Simulation summary

| Compound | Space group | Functional | r2SCAN band gap before spin-orbit correction [eV] | measured |
|---|---|---|---|---|
| LaAsO4 | I41/a | r2SCAN | 4.94 | - |
| SrLa$_2$S$_2$F$_4$ | I4/mmm | r2SCAN | 2.23 | - |
| In2SiSeS2 | C2/m | r2SCAN | 1.13 | - |
| RaSeS$_2$ | P$\bar{4}$2$_1$m | r2SCAN | 1.65 | - |
| C$_{16}$H$_{15}$NO$_8$ | P$\bar{1}$ | r2SCAN | 2.32 | - |
| Fr$_2$LiTlBr$_6$ | Fm$\bar{3}$m | r2SCAN | 0.99 | - |
| Ca$_2$AlVO$_6$ | C2/m | r2SCAN | 1.73 | - |
| BaSnS$_2$ | Pmc2$_1$ | r2SCAN | 0.95 | BaSnS2 (monoclinic, P21/c): band gap 2.4 eV |
| Cs$_2$AgLuBr$_6$ | Fm$\bar{3}$m | r2SCAN | 3.65 | - |
| KAgAl$_2$Cl$_8$ | R$\bar{3}$ | r2SCAN | 4.38 | - |
| CaMgBr$_4$ | P2/m | r2SCAN | 4.76 | - |
| Rb$_2$TeSe$_2$ | Cmc2$_1$ | r2SCAN | 1.04 | - |